Computed values

Q: What does r²SCAN+rVV10 give for a bilayer of BiTeCl (Te-Bi-Cl from the bottom) in AbC AcB stacking (registry given bottom first, anions in caps)?
A: The vertical distance between the nearest atomic planes of adjacent layers is 3.088 Å, the interlayer shear phonon frequency with the layers treated as rigid is 12.3 cm⁻¹ and the interlayer breathing mode of rigid layers is 22.7 cm⁻¹.

Task: estimate the rev-vdW-DF2 result for a pair of parallel-oriented WSi2N4 septuple layers stacked AbBcBbA BcCaCcB from bottom to top (anion sites in capitals, lowest plane first, at a biaxial strain of +4%) (remark: not checked against measurements).
Answer: vertical distance between the nearest atomic planes of adjacent layers 2.970 Å, ΔV (top vacuum − bottom vacuum) 217.5 mV, interlayer shear phonon frequency with the layers treated as rigid 17.1 cm⁻¹, interlayer breathing mode of rigid layers 27.7 cm⁻¹ and interlayer electrostatic potential difference (top minus bottom, averaged over each layer's atoms) 213.1 mV

Q: What does r²SCAN+rVV10 give for a bilayer of GaSe-type Ga2SeTe (Se-Ga-Ga-Te from the bottom) on SnSe2 in AbC AbbA stacking (site order bottom to top, uppercase = anion, coherently strained layers) (remark: not checked against measurements)?
A: The vertical distance between the nearest atomic planes of adjacent layers is 3.146 Å, the ΔV (top vacuum − bottom vacuum) is 416.7 mV, the interlayer shear phonon frequency with the layers treated as rigid is 14.9 cm⁻¹, the interlayer breathing mode of rigid layers is 24.1 cm⁻¹ and the net electron gain of the top layer from the bottom layer is -2.21 ×10¹² cm⁻².

Task: estimate the r²SCAN+rVV10 result for AbA BcB-stacked Janus bilayer WSSe (Se-W-S/S-W-Se) (at 1 GPa vertical pressure, sites listed from the bottom up, capitals for anions) (remark: not checked against measurements).
Answer: vertical distance between the nearest atomic planes of adjacent layers 2.978 Å, ΔV (top vacuum − bottom vacuum) -80.5 mV, interlayer shear phonon frequency with the layers treated as rigid 18.3 cm⁻¹, interlayer breathing mode of rigid layers 32.5 cm⁻¹, K-point splitting of the top two valence bands 86 meV and interlayer electrostatic potential difference (top minus bottom, averaged over each layer's atoms) -79.7 mV

Task: estimate the optB86b-vdW result for a vdW bilayer of GaSe with zero twist angle and AbbA BccB stacking (at 8 GPa vertical pressure, sites listed from the bottom up, capitals for anions) (remark: not checked against measurements; sensitive to the choice of valence shells).
Answer: vertical distance between the nearest atomic planes of adjacent layers 2.545 Å

Q: What does r²SCAN+rVV10 give for a bilayer of MoSSe (Se-Mo-S from the bottom) on MoSSe (S-Mo-Se from the bottom) in AbA BcB stacking (at -4% biaxial strain, sites lettered from the bottom, anions in capitals) (remark: not checked against measurements)?
A: The vertical distance between the nearest atomic planes of adjacent layers is 3.376 Å, the ΔV (top vacuum − bottom vacuum) is -21.9 mV, the interlayer shear phonon frequency with the layers treated as rigid is 16.1 cm⁻¹, the interlayer breathing mode of rigid layers is 30.6 cm⁻¹, the K-point splitting of the top two valence bands is 27 meV and the interlayer electrostatic potential difference (top minus bottom, averaged over each layer's atoms) is -19.5 mV.

Task: estimate the optB86b-vdW result for an antiparallel bilayer of CdI2-type ZnBr2 on SnS2 in AbC AcB stacking (sites lettered from the bottom, anions in capitals, strained to a common lattice) (remark: not checked against measurements; sensitive to the choice of valence shells).
Answer: vertical distance between the nearest atomic planes of adjacent layers 3.126 Å

Q: What does rev-vdW-DF2 give for a bilayer of GaSe-type GaInTe2 (Te-Ga-In-Te from the bottom) in AbbA BaaB stacking (registry given bottom first, anions in caps) (remark: not checked against measurements; sensitive to the choice of valence shells)?
A: The vertical distance between the nearest atomic planes of adjacent layers is 3.365 Å.